First-principles data

MACE-MPA-0 (machine-learned potential) gives ZrHf (#187) (at 4.5 GPa) (remark: without LO-TO splitting) a top zone-centre optical mode of 108 cm-1.
r2SCAN+SOC gives CaBa2TeO6 (#225) a calculated minimum direct band gap of 4.174 eV.
AM05 predicts that NbVN2 (#194) (on the lattice of VMoN2) has a calculated bandgap of 0.00 eV.
SevenNet-0 (machine-learned potential) predicts that GeSb2SeTe3 (Imm2) (remark: without LO-TO splitting) has a top zone-centre optical mode of 184 cm-1.
LAK predicts that ZrTaN2 (P-3m1) has a DOS within ~0.2 eV of EF of 0.378 states/eV per atom and a mean magnitude of the group velocity on the Fermi surface of 5.254 10⁵ m/s.
SevenNet-0 (machine-learned potential) predicts that Mn2PCl (#166) (remark: not the ground state) has a formation enthalpy of -0.36 eV per atom.
rVV10 gives VLaS4 (#10) (on the lattice of LaVSe4) a magnetic moment of 0.33 μ_B/atom.
DFT (PBEsol) gives GeSiO4 (#187) (at 2 GPa) (remark: doubtful) a hole eff. mass (directional harmonic avg.) of 1.800 m_e.